Within rev-vdW-DF2, Ca2PbI6 (P-31m) is found to have a ΔEf of -1.32 eV/atom.
The (211) surface of La2PtAu (Fm-3m) was studied in r²SCAN+rVV10, where its vacuum work function equals 2.95 eV.
Within DFT (r2SCAN), Zr₃Mn₃AlAs₂ (P-62m) is found to have a largest site-resolved magnetic moment of 3.37 Bohr magnetons, a saturation magnetisation μ_0M_s of 0.62 T, an absolute spin polarisation at the Fermi level of 20 % and a lowest energy among non-FM spin configurations, referenced to FM of 72.5 meV per magnetic atom.
Within DFT (r2SCAN), Sc₂Ti₂O₇ (C2/m) is found to have a net magnetic moment μ of 0.00 μ_B/atom.
AgTaTe₃ (Cmcm) was studied in r²SCAN+rVV10, where its mass density equals 8.68 g/cm3, its cohesion energy equals 4.06 eV/atom and its N(EF) equals 0.109 per eV per atom.
Within learned potential, on a structure that it relaxed and DFT didn't, the (101) surface of MgPtAl (Pnma) is found to have a H adsorption energy from a machine-learned potential (geometry optimized with that potential, not DFT) of -0.14 eV, a ML-potential ΔE_ads(CH₃) on the ML-relaxed, not DFT-relaxed, structure of 0.38 eV and a MLIP-predicted ΔE_H* − ΔE_CH₃* on a structure relaxed with the MLIP only of -0.52 eV.
Within DFT (r2SCAN), CdAs₂O₆ (P-31m) is found to have a ΔEf of -1.41 eV/atom.
GaAs doped to 10^17.3 cm⁻³ with magnesium, grown at 770 °C in 10^−4 bar of hydrogen with the anion chemical potential a fraction 0.37 of the way from the anion-poor to the anion-rich limit, and subsequently annealed at 600 °C was studied in VASP (PBEsol), where its base-10 logarithm of the hole concentration per cm³ equals 17.28, its common logarithm of the compensating charge per cubic centimetre equals 12.45 and its supersaturation of the dopant equals -0.605 eV.
LaSn(010) surface (Cmcm) was studied in DFT (PBE), where its vacuum work function equals 2.46 eV.
Sr(PF6)2 (P-4m2) was studied in r²SCAN+rVV10, where its average volume per atom equals 13.6 A^3/atom.
AlRh2V3O12 (C2/m) was studied in DFT (r2SCAN), where its mass density equals 4.61 g/cm3 and its cohesion energy equals 5.66 eV/atom.
Zr₃Nb₂Al₃ (P6₃/mcm) was studied in DFT (r2SCAN), where its net magnetic moment μ equals 0.00 μ_B/atom.